DFT results

r2SCAN gives orthorhombic ordered Mg0.25Cd0.75As2 (space group C222, no. 21) a density of 5.291 g/cm³, a mean distance to the nearest neighbour of 2.532 Å, a lattice constant a of 11.31 Å, a lattice constant b of 11.39 Å, a lattice constant c of 4.682 Å and a mean distance from Cd to its 4 nearest neighbours of 2.720 Å.
DD-RSH-CAM gives triclinic ordered GaSe0.75S1.25 (space group P1, no. 1) a calculated smallest direct gap of 2.241 eV.
r2SCAN gives Be2Zn3CdSeS3Te2 (space group P1) a mean distance from S to its 4 nearest neighbours of 2.333 Å.
HSE03 predicts that ZrTiPt (space group P4/nmm) (remark: without LO-TO splitting) has a highest zone-center phonon of 299 cm-1.